Computed values

am-InGaZnO4, Zn atom (bonded to 3 O; to 4 O without the defect; 1.70 Å from the defect) at an O vacancy with one H 3.5 Å away (charge -1; as H on metal; the missing O was bonded to 3 In and 1 Zn; the metals nearest to the vacant site are Zn at 1.5 Å, Zn at 1.7 Å, Zn at 1.8 Å, Zn at 2.4 Å and Zn at 3.2 Å) by DFT (r2SCAN) (remark: such values missed their lab check; a learned potential made the glass; metals trap two of the electrons, and in HSE06 such forms are almost never as stable as charge +1; includes a lasting rearrangement of the glass) -> ⁶⁷Zn quadrupole coupling C_Q (eQV_zz/h) 16.1 MHz, electric field gradient asymmetry parameter 0.76